First-principles data

MACE-MPA-0 (machine-learned potential) run on V2GaC [P63/mmc], -1.2% biaxial strain parallel to (10-10) finished: energy relative to the unstrained cell = 3.369 meV/atom, mean in-plane stress, positive in tension = -3.805 GPa
r2SCAN+rVV10 run on AuCoO2 [P63/mmc], under uniaxial strain of -2.25% in the [0001] direction finished: energy relative to the unstrained cell = 6.896 meV/atom, uniaxial stress, positive in tension = -9.186 GPa
EAM (force field) run on Zr2Al3 [Fdd2], -3% biaxial strain parallel to (001) finished: energy relative to the unstrained cell = 9.331 meV/atom, mean in-plane stress, positive in tension = -2.477 GPa
r2SCAN+rVV10 run on W2TiMoS8 [P3m1], +0.8% biaxial strain parallel to (0001) finished: energy relative to the unstrained cell = 1.894 meV/atom, mean in-plane stress, positive in tension = 2.208 GPa
SevenNet-l3i5 (machine-learned potential) run on BaVMnP2 [I-4m2], -2.25% (001) biaxial strain, out-of-plane dimension fixed finished: energy relative to the unstrained cell = 10.08 meV/atom, mean in-plane stress, positive in tension = -4.007 GPa
r2SCAN+D3(BJ) run on CH7N7O4 [Pc], +1.5% biaxial strain parallel to (001) finished: energy relative to the unstrained cell = 0.274 meV/atom, mean in-plane stress, positive in tension = 0.311 GPa
PET-OMat-S (machine-learned potential) run on Fe5Sn [P-3m1], -3% biaxial strain parallel to (0001) finished: energy relative to the unstrained cell = 21.19 meV/atom, mean in-plane stress, positive in tension = -8.885 GPa
MACE-MPA-0+D3(BJ) (machine-learned potential) run on In3GaPAs3 [P3m1], +0.75% biaxial strain parallel to (0001) finished: energy relative to the unstrained cell = 1.160 meV/atom, mean in-plane stress, positive in tension = 0.919 GPa
r2SCAN+D4 run on C2Cl4N3P [Cmcm], -0.75% biaxial strain parallel to (010) finished: energy relative to the unstrained cell = 0.133 meV/atom, mean in-plane stress, positive in tension = -0.168 GPa
GFN1-xTB (tight binding) run on Ga6PAs5 [C2], +1% uniaxial strain along [100] finished: energy relative to the unstrained cell = 0.512 meV/atom, uniaxial stress, positive in tension = 0.706 GPa
SevenNet-l3i5 (machine-learned potential) run on Sn5STe4 [R3m], +3% biaxial strain in the (11-20) plane, other dimensions held finished: energy relative to the unstrained cell = 13.46 meV/atom, mean in-plane stress, positive in tension = 2.029 GPa
OFR2 run on Mn3Sn [Fm-3m], uniaxial strain ∥ [001]: -4.5%, transverse dimensions constant (remark: not the ground state; doubtful) finished: energy relative to the unstrained cell = 15.08 meV/atom, uniaxial stress, positive in tension = -6.897 GPa